DFT results

Compound & Space group & Case & Method & ⁶⁹Ga quadrupole coupling constant [MHz] & Voronoi spin population of the atom [electrons] \\
\hline
wurtzite GaN & P63mc & Sc on Ga's site next to a vacancy of Ga, charge -2, spin 1/2, about C1 symmetry, nucleus: Ga with 4 N at 1.92 to 1.95 Å, 1.93 Å from the atom with the most spin & PBEsol on HSE06 geometries & -13.5 & 0.000 \\